Calculated properties

An O atom (bonded to 2 In and 2 Zn; 2.91 Å from the defect) at an O vacancy (charge +2; the missing O was bonded to 3 In; nearest metals In at 2.5 Å, In at 2.5 Å, In at 2.5 Å, In at 3.3 Å and Zn at 3.4 Å) in amorphous InGaZnO_x (In/Ga/Zn molar ratio 2/1/2) was studied in r²SCAN (remark: such values missed their lab check; a learned potential made the glass; includes a lasting rearrangement of the glass), where its C_Q(¹⁷O) equals -1.78 MHz and its EFG asymmetry parameter η equals 0.06.
An O atom (bonded to 1 In, 1 Ga and 2 Zn; to 1 In, 1 Ga and 1 Zn without the defect; 3.87 Å from the defect) at an O vacancy holding two H (charge +2; as one H on metal and a hydroxyl; the missing O was bonded to 2 In, 1 Ga and 1 Zn; nearest metals Ga at 1.9 Å, Zn at 2.1 Å, In at 2.3 Å, In at 2.5 Å and Zn at 3.3 Å) in amorphous InGaZnO4 generated with a cooling rate of 3 K/ps was studied in r²SCAN (remark: such values missed their lab check; a learned potential made the glass; the sign means little, as η is near 1), where its C_Q(¹⁷O) equals 4.11 MHz and its EFG asymmetry parameter η equals 0.91.
Within LAK on r²SCAN geometries, an O atom (bonded to 2 In and 1 Zn; 3.70 Å from the defect) at interstitial H (charge -1; as H on metal; nearest metals In at 1.9 Å, In at 2.0 Å, In at 2.7 Å, Zn at 2.9 Å and In at 3.2 Å) in amorphous In-Ga-Zn oxide (In:Ga:Zn = 3:1:1) (remark: such values missed their lab check; a learned potential made the glass; usually not the lowest form at this charge; includes a lasting rearrangement of the glass) is found to have a C_Q(¹⁷O) of 5.00 MHz.
Within r²SCAN, an O atom (bonded to 1 In and 2 Ga; to 2 In and 2 Ga without the defect; 2.81 Å from the defect) at an O vacancy holding one H (charge +1; as H on metal; the missing O was bonded to 2 In and 1 Ga; nearest metals Ga at 1.7 Å, In at 2.1 Å, In at 2.8 Å, Ga at 3.1 Å and Ga at 3.2 Å) in amorphous InGaO_x (In/Ga = 1/1) (remark: such values missed their lab check; a learned potential made the glass) is found to have a C_Q(¹⁷O) of 4.92 MHz and an EFG asymmetry parameter η of 0.11.
Within HSE06 on r²SCAN geometries, an O atom (bonded to 3 In and 1 Ga; 3.65 Å from the defect) at an O vacancy holding two H (charge +2; as one H on metal and a hydroxyl; the missing O was bonded to 3 In and 1 Zn; nearest metals Zn at 1.8 Å, In at 2.1 Å, In at 2.4 Å, In at 2.4 Å and Ga at 3.8 Å) in amorphous InGaZnO_x (In/Ga/Zn molar ratio 2/1/1) (remark: such values missed their lab check; a learned potential made the glass) is found to have a C_Q(¹⁷O) of -1.75 MHz.
An O atom (bonded to 2 In and 1 Ga; 2.60 Å from the defect) at an O vacancy holding one H (charge -1; as H on metal; the missing O was bonded to 1 In, 2 Ga and 1 Zn; nearest metals Ga at 1.6 Å, In at 1.8 Å, Ga at 2.1 Å, Zn at 2.6 Å and Zn at 3.6 Å) in amorphous InGaZnO_x (In/Ga/Zn molar ratio 1/2/1) was studied in HSE06 on r²SCAN geometries (remark: such values missed their lab check; a learned potential made the glass; metals trap two of the electrons, and in HSE06 such forms are almost never as stable as charge +1), where its C_Q(¹⁷O) equals 5.47 MHz.
An O atom (bonded to 2 In and 2 Zn; 3.10 Å from the defect) at interstitial H (charge -1; as a hydroxyl; nearest metals Zn at 2.1 Å, In at 2.5 Å, In at 2.5 Å, In at 2.6 Å and In at 3.2 Å) in amorphous In-Zn oxide (In:Zn = 5:1) was studied in r²SCAN (remark: such values missed their lab check; a learned potential made the glass; it may ionize in a larger cell; metals trap two of the electrons, and in HSE06 such forms are almost never as stable as charge +1), where its C_Q(¹⁷O) equals -2.35 MHz and its EFG asymmetry parameter η equals 0.87.
Within HSE06 on r²SCAN geometries, an O atom (bonded to 2 Ga and 1 Zn; 2.69 Å from the defect) at interstitial H (charge -1; as H on metal; nearest metals In at 1.8 Å, Ga at 2.3 Å, Ga at 2.7 Å, Zn at 2.8 Å and Zn at 3.0 Å) in amorphous In-Ga-Zn oxide (In:Ga:Zn = 4:2:3) (remark: such values missed their lab check; a learned potential made the glass; usually not the lowest form at this charge) is found to have a C_Q(¹⁷O) of 5.72 MHz.
An O atom (bonded to 4 Zn at 1.92 to 1.97 Å) in amorphous InZnO_x (In/Zn = 1/3) (quenched sample no. 3, free of defects) was studied in r²SCAN (remark: such values missed their lab check; a learned potential made the glass), where its C_Q(¹⁷O) equals 1.26 MHz and its EFG asymmetry parameter η equals 0.67.
An O atom (of a hydroxyl; neighbours Zn at 2.08 Å (which has 4 O), In at 2.17 Å (5 O), In at 2.31 Å (5 O); H at 1.009 Å; 1.01 Å from the defect) at interstitial H (charge +1; as a hydroxyl; nearest metals Zn at 2.4 Å, In at 2.5 Å, In at 2.6 Å, In at 2.7 Å and In at 2.7 Å) in amorphous InGaZnO_x (In/Ga/Zn molar ratio 4/1/1) was studied in HSE06 on r²SCAN geometries (remark: such values missed their lab check; a learned potential made the glass), where its C_Q(¹⁷O) equals -3.41 MHz and its EFG asymmetry parameter η equals 0.78.
Within HSE06 on r²SCAN geometries, an O atom (bonded to 3 Ga; 2.87 Å from the defect) at an O vacancy holding two H (charge 0; as two H on metals; the missing O was bonded to 2 In and 1 Ga; nearest metals Ga at 1.8 Å, In at 2.1 Å, In at 2.4 Å, Ga at 3.4 Å and Zn at 3.5 Å) in amorphous InGaZnO_x (In/Ga/Zn molar ratio 3/1/2) (remark: such values missed their lab check; a learned potential made the glass) is found to have a C_Q(¹⁷O) of 6.33 MHz.
An O atom (bonded to 1 In and 2 Ga; 3.85 Å from the defect) at interstitial H (charge -1; as H on metal; nearest metals Ga at 1.6 Å, Zn at 2.5 Å, Ga at 2.7 Å, In at 2.9 Å and In at 3.3 Å) in amorphous In-Ga-Zn oxide (In:Ga:Zn = 1:4:1) was studied in LAK on r²SCAN geometries (remark: such values missed their lab check; a learned potential made the glass; usually not the lowest form at this charge), where its C_Q(¹⁷O) equals 4.99 MHz.
An O atom (bonded to 4 In; 3.51 Å from the defect) at an O vacancy (charge 0; the missing O was bonded to 2 In and 1 Ga; nearest metals In at 1.7 Å, In at 1.7 Å, Ga at 2.6 Å, Ga at 3.1 Å and Ga at 3.3 Å) in amorphous In-Ga oxide (In:Ga = 2:1) was studied in HSE06 on r²SCAN geometries (remark: such values missed their lab check; a learned potential made the glass; it may ionize in a larger cell), where its C_Q(¹⁷O) equals -2.16 MHz.
Within HSE06 on r²SCAN geometries, an O atom (bonded to 3 Ga; 3.55 Å from the defect) at interstitial H (charge +1; as a hydroxyl; nearest metals Ga at 2.4 Å, Zn at 2.4 Å, Ga at 2.6 Å, Ga at 3.1 Å and Ga at 3.2 Å) in amorphous GaZnO_x (Ga/Zn = 5/1) (remark: such values missed their lab check; a learned potential made the glass) is found to have a C_Q(¹⁷O) of 6.09 MHz.
An O atom (bonded to 3 In and 1 Zn at 1.98 to 2.22 Å) in amorphous In-Ga-Zn oxide (In:Ga:Zn = 2:3:1) (defect-free, quenched sample 2) was studied in r²SCAN with semicore states (remark: such values missed their lab check; a learned potential made the glass), where its C_Q(¹⁷O) equals 1.42 MHz.
Within r²SCAN, an O atom (bonded to 3 In and 1 Zn at 2.05 to 2.17 Å) in amorphous In-Zn oxide (In:Zn = 1:1) (defect-free, quenched sample 3) (remark: such values missed their lab check; a learned potential made the glass) is found to have a C_Q(¹⁷O) of 2.46 MHz and an EFG asymmetry parameter η of 0.62.
An O atom (bonded to 2 In and 1 Ga; to 3 In and 1 Ga without the defect; 2.47 Å from the defect) at an O vacancy (charge +2; the missing O was bonded to 2 In and 1 Ga; nearest metals In at 2.1 Å, Ga at 2.4 Å, In at 2.8 Å, In at 3.1 Å and In at 3.5 Å) in amorphous InGaO_x (In/Ga = 3/1) was studied in HSE06 on r²SCAN geometries (remark: such values missed their lab check; a learned potential made the glass; includes a lasting rearrangement of the glass), where its C_Q(¹⁷O) equals 5.74 MHz.
An O atom (bonded to 2 In and 1 Zn; 3.83 Å from the defect) at interstitial H (charge +1; as a hydroxyl; nearest metals Ga at 2.4 Å, Zn at 2.5 Å, Ga at 3.1 Å, In at 3.2 Å and Zn at 3.7 Å) in amorphous InGaZnO_x (In/Ga/Zn molar ratio 3/2/1) was studied in LAK on r²SCAN geometries (remark: such values missed their lab check; a learned potential made the glass), where its C_Q(¹⁷O) equals 5.67 MHz.
Within LAK on r²SCAN geometries, an O atom (neighbours Ga at 1.86 Å (which has 4 O), Ga at 1.93 Å (4 O), Ga at 1.94 Å (4 O); 2.1 Å from the defect) at an O vacancy (charge +2; the missing O was bonded to 3 Ga; nearest metals Ga at 2.0 Å, Ga at 2.2 Å, Ga at 2.3 Å, Ga at 3.2 Å and Ga at 3.9 Å) in amorphous InGaO_x (In/Ga = 1/5) (remark: such values missed their lab check; a learned potential made the glass) is found to have a C_Q(¹⁷O) of 5.85 MHz and an EFG asymmetry parameter η of 0.51.
Within LAK on r²SCAN geometries, an O atom (bonded to 2 In and 2 Zn; 3.99 Å from the defect) at interstitial H (charge +1; as a hydroxyl; nearest metals Ga at 2.4 Å, Zn at 2.5 Å, Ga at 3.2 Å, In at 3.3 Å and In at 3.6 Å) in amorphous InGaZnO_x (In/Ga/Zn molar ratio 1/1/2) (remark: such values missed their lab check; a learned potential made the glass) is found to have a C_Q(¹⁷O) of 2.02 MHz.
Within HSE06 on r²SCAN geometries, an O atom (bonded to 1 In and 3 Zn; 3.45 Å from the defect) at an O vacancy (charge +2; the missing O was bonded to 1 In and 3 Zn; nearest metals In at 2.3 Å, Zn at 2.4 Å, Zn at 2.5 Å, Zn at 2.7 Å and Zn at 3.3 Å) in amorphous InZnO_x (In/Zn = 1/2) (remark: such values missed their lab check; a learned potential made the glass) is found to have a C_Q(¹⁷O) of -1.53 MHz.
An O atom (bonded to 1 Ga and 2 Zn; 2.99 Å from the defect) at an O vacancy holding one H (charge +1; as H on metal; the missing O was bonded to 2 Ga and 1 Zn; nearest metals Ga at 1.9 Å, Zn at 1.9 Å, Ga at 2.4 Å, Ga at 3.7 Å and Zn at 3.9 Å) in amorphous InGaZnO_x (In/Ga/Zn molar ratio 1/3/2) was studied in LAK on r²SCAN geometries (remark: such values missed their lab check; a learned potential made the glass; the sign means little, as η is near 1), where its C_Q(¹⁷O) equals 3.79 MHz.
An O atom (bonded to 3 In at 2.08 to 2.18 Å) in amorphous In2O3 (defect-free, quenched sample 2) was studied in LAK on r²SCAN geometries (remark: such values missed their lab check; a learned potential made the glass), where its C_Q(¹⁷O) equals 2.71 MHz.
An O atom (bonded to 1 In, 2 Ga and 1 Zn at 1.87 to 2.17 Å) in amorphous In-Ga-Zn oxide (In:Ga:Zn = 2:2:1) (defect-free, quenched sample 5) was studied in LAK on r²SCAN geometries (remark: such values missed their lab check; a learned potential made the glass), where its C_Q(¹⁷O) equals 2.55 MHz.
An O atom (neighbours Zn at 1.86 Å (which has 3 O), Zn at 2.03 Å (5 O), In at 2.18 Å (6 O), In at 2.22 Å (6 O); 3.01 Å from the defect) at an O vacancy holding one H (charge +1; as H on metal; the missing O was bonded to 1 Ga and 2 Zn; nearest metals Ga at 1.9 Å, Zn at 2.0 Å, Zn at 2.3 Å, In at 3.0 Å and Ga at 3.4 Å) in amorphous InGaZnO_x (In/Ga/Zn molar ratio 5/1/3) was studied in r²SCAN (remark: such values missed their lab check; a learned potential made the glass; the sign means little, as η is near 1), where its C_Q(¹⁷O) equals 2.86 MHz and its EFG asymmetry parameter η equals 0.98.
Within HSE06 on r²SCAN geometries, an O atom (bonded to 1 Ga and 3 Zn; 2.91 Å from the defect) at an O vacancy (charge 0; the missing O was bonded to 2 Ga and 1 Zn; nearest metals Ga at 1.6 Å, Ga at 1.6 Å, Zn at 2.9 Å, Zn at 3.4 Å and Zn at 3.4 Å) in amorphous GaZnO_x (Ga/Zn = 1/2) (remark: such values missed their lab check; a learned potential made the glass; includes a lasting rearrangement of the glass) is found to have a C_Q(¹⁷O) of -2.28 MHz.
Within HSE06 on r²SCAN geometries, an O atom (neighbours Zn at 1.99 Å (which has 4 O), Zn at 2.00 Å (4 O), Zn at 2.02 Å (3 O), Zn at 2.03 Å (3 O); 1.81 Å from the defect) at an O vacancy holding two H (charge 0; as two H on metals; the missing O was bonded to 4 Zn; nearest metals Zn at 1.9 Å, Zn at 2.0 Å, Zn at 2.1 Å, Zn at 2.1 Å and Zn at 3.7 Å) in amorphous InGaZnO_x (In/Ga/Zn molar ratio 1/1/4) (remark: such values missed their lab check; a learned potential made the glass; includes a lasting rearrangement of the glass) is found to have a C_Q(¹⁷O) of -2.33 MHz and an EFG asymmetry parameter η of 0.08.